- V2O3(SeO4)2 in C2/c: r2SCAN density 3.70 g/cm³, energy above competing phases 28 meV/atom, cohesive energy 4.47 eV/atom
- Cu5Zn3S6 in Cm: r2SCAN density 4.87 g/cm³, energy above competing phases 23 meV/atom, cohesive energy 3.51 eV/atom, states at Fermi level 0.25 per eV per atom
- RaPtP in P21/c: r2SCAN density 9.46 g/cm³, energy above competing phases -100 meV/atom, cohesive energy 4.64 eV/atom, states at Fermi level 0.03 per eV per atom
- ZrNCl in R-3m: r²SCAN+D4 density 4.44 g/cm³, energy above competing phases -189 meV/atom
- ThMg2 in Fd-3m: r2SCAN density 5.97 g/cm³, energy above competing phases 2 meV/atom, cohesive energy 3.12 eV/atom, states at Fermi level 0.83 per eV per atom
- Hf2Ga3Sb in Cmcm: r2SCAN density 9.99 g/cm³, energy above competing phases 31 meV/atom, cohesive energy 4.44 eV/atom, states at Fermi level 0.30 per eV per atom
- ThIF3 in Pnma: r²SCAN+rVV10 density 7.60 g/cm³, energy above competing phases 60 meV/atom, cohesive energy 5.72 eV/atom
- Th3Ir3Sn2Ge in Amm2: PBEsol density 13.63 g/cm³, states at Fermi level 0.21 per eV per atom
- K2LiTlCl6 in Fm-3m: r²SCAN+rVV10 density 3.22 g/cm³, energy above competing phases 31 meV/atom, cohesive energy 3.09 eV/atom
- CsIr2Ge2 in I4/mmm: r2SCAN density 8.80 g/cm³, cohesive energy 4.85 eV/atom, states at Fermi level 0.541 per eV per atom
- Ho2NiTe2 in P-4m2: r2SCAN density 9.05 g/cm³, energy above competing phases 200 meV/atom, states at Fermi level 0.42 per eV per atom
- PaAu2Pb in Fm-3m: r2SCAN density 15.06 g/cm³, energy above competing phases 110 meV/atom, cohesive energy 4.34 eV/atom, states at Fermi level 0.62 per eV per atom
- pre-perovskite PbTiO3: r²SCAN+rVV10 density 6.98 g/cm³, energy above competing phases 21 meV/atom, cohesive energy 5.89 eV/atom; vs measured: PbTiO3 (P4mm): density = 7.9 g/cm³ (single crystal)
- ZrBeBi in Cmcm: r2SCAN density 7.80 g/cm³, energy above competing phases 39 meV/atom, cohesive energy 4.26 eV/atom, states at Fermi level 0.36 per eV per atom
- LiGe2N3 in C2/m: r2SCAN density 5.97 g/cm³, energy above competing phases 336 meV/atom, cohesive energy 4.07 eV/atom
- Mg4Ti3C2 in R-3m: r2SCAN density 2.98 g/cm³, energy above competing phases 6 meV/atom, cohesive energy 4.51 eV/atom, states at Fermi level 0.31 per eV per atom